Al4SrBaS8 in C222 by PET-MAD-S 1.6 (machine-learned potential) → Voigt–Reuss–Hill shear modulus 22.67 GPa, VRH-averaged elastic modulus E 56.78 GPa, highest Γ-point phonon frequency of the simulation cell 526.7 cm⁻¹, energy relative to the composition-weighted average of BaAl2S4 and SrAl2S4 in their Cccm forms 1.863 meV per atom, ν_VRH 0.253, polycrystalline longitudinal sound velocity 4.927 km/s